Computed values

[MACE-MPA-0 (machine-learned potential)] WCrO6 [P4/mmm], -2% biaxial strain in the (001) plane: atomic volume = 13.1 Å^3/atom
[PET-MAD-S 1.6+D3(BJ) (machine-learned potential)] Be3 Cd3 S1 Se5 [P3m1], biaxially strained by -1.5% in the (0001) plane: atomic volume = 21.3 Å^3/atom
[GGA-PBE] Fe3 Ge2 Mo3 [Pmmm], -4.5% [100] uniaxial strain, lateral dimensions fixed: DOS within ~0.2 eV of E_F = 0.835 states/eV per atom, spin polarization near E_F = -33.46 %, maximum local spin moment = 2.200 Bohr magnetons, E(ε) − E(0) = 20.64 meV/atom, applied uniaxial stress (σ > 0 for tension) = -10.80 GPa
[MACE-MPA-0 (machine-learned potential)] Hf1 N2 Zr1 [P-3m1]: formation energy per atom = -1.74 eV atom⁻¹
[GGA-PBE] LiFeNbO4 [Imma], spins ferromagnetic: net magnetic moment μ = 0.57 Bohr magnetons per atom
[PBE0@PBE] B1 N1 [P63/mmc]: computed energy band gap = 5.60 eV; vs experiment: band gap = 6.4 eV (hexagonal, approximate)
[HSE06@PBE] Cd1 Te3 Zn2 [P3m1], uniaxial strain ∥ [1-100]: -2%: computed energy band gap = 1.41 eV
[GGA-PBEsol] Bi1 Ge1 Sb1 Se4, atomically thin sheet (remark: doubtful): IP = 5.65 eV
[GGA-PBEsol] O6 Pb1 Sr1 Zr2 [Pmm2] (remark: doubtful): reciprocal of the direction-averaged inverse hole effective mass = 1.843 m_0
[MACE-MPA-0 (machine-learned potential)] Co1 Cu2 [I4/mmm], biaxially strained by -1% in the (110) plane: E(ε) − E(0) = 0.997 meV/atom, average in-plane normal stress (+ tensile, − compressive) = -1.431 GPa
[DFT-LDA] O4 Ti1 V1 [I-4m2]: formation energy per atom = -3.06 eV atom⁻¹
[rVV10] HfMoSe2Te2 [P2/m]: atomic volume = 25.9 Å^3/atom